Simulation summary

SnNbCaPbO6 in F-43m
functional: PBEsol
crystallographic density D_x: 6.966 g/cm3
mean nearest-neighbor separation: 2.174 Å
unit cell dimension a: 8.088 Å
mean distance between the niobium site and the 6 closest atoms: 1.996 Å

Cu3Ni in R-3m
functional: PBEsol
crystallographic density D_x: 9.371 g/cm3
mean nearest-neighbor separation: 2.485 Å
unit cell dimension a: 2.495 Å
unit-cell parameter c: 24.58 Å
average distance from the Cu site to its first coordination shell: 2.501 Å